oxygen vacancy in TaN(001)/a-SiO2/TaN(001) stack with 4.0 extra O atoms per nm², 2.2 Å from the outermost electrode layer at interface 1, site with 1 Si + 1 Ta nearest neighbours, areal density 8.0×10¹³ cm⁻²
functional: DFT-r2SCAN
remark: one site in one model; in the electrode's N vacancy, the O ends in a void beside the site; not checked against measurements
scavenging energy for moving this site's O to an interstitial site inside the electrode (negative = favourable): 4.79 eV
ΔE(O at this site + existing V_N in electrode → O on the N site), negative if downhill: 4.68 eV

interstitial H at the Σ11 (113)[1-10] symmetric tilt grain boundary in fluorite CoSi2, solute concentration per unit boundary area: 1.07 nm⁻²
functional: r2SCAN + Landauer transport
remark: this method missed its lab check on pure metals' clean boundaries
excess specific resistance relative to the clean boundary: 0.21 fΩ m²
Sharvin-corrected specific resistance: 2.17 fΩ m²
⟨R⟩, average electron reflection probability: 63.5 %
area-normalized Landauer conductance: 0.2924 ×10¹⁵ S/m²

amorphous mixed oxide of indium, gallium and zinc in the atomic proportions 1:1:4, O atom (of a hydroxyl; neighbours Zn at 2.06 Å (which has 5 O), In at 2.12 Å (6 O); H at 0.971 Å; 0.97 Å from the defect) at interstitial H (charge -1; as a hydroxyl; nearest metals In at 2.4 Å, Zn at 2.5 Å, In at 2.6 Å, Zn at 2.6 Å and Ga at 3.5 Å)
functional: LAK on r2SCAN geometries
remark: such values missed their lab check; a learned potential made the glass; it may ionize in a larger cell; metals trap two of the electrons, and in HSE06 such forms are almost never as stable as charge +1
¹⁷O quadrupolar coupling constant C_Q: -6.41 MHz
EFG asymmetry parameter η: 0.54

Si(111) whose top-layer Si atoms each carry one Cl, etch step (*Si)3SiCl + HF(g) → (*Si)2SiClF + *SiH (HF breaking the Si-Si back bond), A = 1.15 nm² per surface cell
functional: transition-state theory on r2SCAN+rVV10
remark: this method missed its lab check on barriers; a higher saddle may lie on the way; other bonds change too
log10 of the pseudo-first-order rate constant in s⁻¹ per free site, from the gas at 1 Torr and 25 °C: -31.0
log10 of the pseudo-first-order rate constant in s⁻¹ per free site, from the gas at 1 Torr and 250 °C: -16.6
log10 of the pseudo-first-order rate constant in s⁻¹ per free site, from the gas at 1 Torr and 600 °C: -8.8
log10 k_ads→TS (s⁻¹) at 25 °C, adsorbed state as reactant: -25.2
log10 k_ads→TS (s⁻¹) at 250 °C, adsorbed state as reactant: -9.9